Simulation summary

At the r2SCAN level, HoAuAl (Pnma) shows an a-axis resistivity at 300 K of 67 μΩ cm, an electrical resistivity along the b axis at 300 K of 26 μΩ cm and a c-axis resistivity at 300 K of 52 μΩ cm.
According to r2SCAN, orthorhombic O$_3$SrTc (temperature: 300 K) has a wavenumber below which vibrational modes carry 50% of the heat current of 81 cm-1 and a wavenumber below which vibrational modes carry 90% of the heat current of 382 cm-1.
At the r2SCAN level, Ir$_2$Sr (Fd-3m) shows a square root of the per-axis mean-square displacement (MSD) of Sr at 298 K of 0.083 Å and a square root of the per-axis mean-square displacement (MSD) of Ir at 298 K of 0.083 Å.
According to r2SCAN+SOC, holes in RbAuI3 (C2/m) (remark: The undoped crystal's own electrons and holes change the coefficient by 10 μV/K or more up to 10¹⁹ per cm³ at 600 K and up to 10²⁰ at 900 K, and the second set's often at heavier doping and lower temperature too. Those values, of which some even have their sign reversed, hang on the gap, and on giving electrons and holes the same relaxation time. r2SCAN usually makes a gap too narrow. HSE06 gives these bands a gap of 0.79 eV) has a maximum S²σ/τ at 300 K of 12 ×10¹⁰ W/(m K² s), a maximum S²σ/τ at 600 K of 21 ×10¹⁰ W/(m K² s) and a maximum S²σ/τ at 900 K of 23 ×10¹⁰ W/(m K² s).
According to r2SCAN+U, AuF$_6$Ni (R-3) has a square root of the per-axis mean-square displacement (MSD) of Ni at 298 K of 0.088 Å, a square root of the per-axis mean-square displacement (MSD) of Au at 298 K of 0.081 Å and a square root of the per-axis mean-square displacement (MSD) of F at 298 K of 0.116 Å.
At the r2SCAN+U and HSE06 level, FeO$_8$V$_3$ (Cm) (remark: signs depend on the cell's orientation) shows a piezoelectric polarisation per unit strain, e$_{11}$ of -0.58 C/m2, a piezoelectric polarisation per unit strain, e$_{12}$ of -0.10 C/m2, a piezoelectric polarisation per unit strain, e$_{13}$ of -0.45 C/m2, a piezoelectric polarisation per unit strain, e$_{15}$ of -0.20 C/m2, a piezoelectric polarisation per unit strain, e$_{24}$ of 0.13 C/m2 and a piezoelectric polarisation per unit strain, e$_{26}$ of 0.21 C/m2.
According to r2SCAN+rVV10, Ba4BiSbO (I4mm) (at 600 K) has a cubic anharmonic force as a percentage of the harmonic force at classical thermal displacements of 27, a % of heat-carrying phonon scattering from 4ph processes of 15 and a Wigner coherence term as a percentage of total κ$_L$ of 19.
According to r2SCAN, CaNbO$_7$Si$_2$ (C2) (temperature: 300 K) has a lattice thermal conductivity κ$_L$ of 4.0 W/(m·K), an isotope-pure lattice thermal conductivity (LTC) of 4.0 W/(m·K), a lattice contribution to the thermal conductivity with 100 nm grains of 3.2 W/(m·K), a thermal diffusivity of the lattice of 1.7 mm²/s, a heat capacity at constant volume (C$_v$) of 2.31 MJ/(m³ K) and a specific-heat-weighted anharmonic phonon linewidth in percent of frequency of 2.5.
According to r2SCAN, BaMg2O3 (Immm) has a static dielectric constant of 15.3.
According to HSE06+SOC, p-type conduction in Ba$_4$O$_3$ (P-43m) has an absolute Seebeck coefficient S(T = 600 K) at doping level N = 1e+18 cm⁻³ of 8 μV/K, an absolute Seebeck coefficient S(T = 600 K) at doping level N = 1e+19 cm⁻³ of 383 μV/K, an absolute Seebeck coefficient S(T = 600 K) at doping level N = 1e+20 cm⁻³ of 252 μV/K and an absolute Seebeck coefficient S(T = 600 K) at doping level N = 1e+21 cm⁻³ of 103 μV/K.
According to r2SCAN, AsO$_2$Rb (Pbcm) has a phonon free energy at 50 K of 50 meV atom⁻¹, a phonon free energy at 100 K of 46 meV atom⁻¹, a phonon free energy at 200 K of 28 meV atom⁻¹, a phonon free energy at 298 K of 1 meV atom⁻¹, a phonon free energy at 600 K of -120 meV atom⁻¹ and a phonon free energy at 1000 K of -338 meV atom⁻¹.
According to r2SCAN, GaNi$_2$SbTi$_2$ (I-42d) has an average on-site IFC (Ti) of 163 N/m, an average on-site IFC (Ni) of 172 N/m, an average on-site IFC (Ga) of 138 N/m and an average on-site IFC (Sb) of 215 N/m.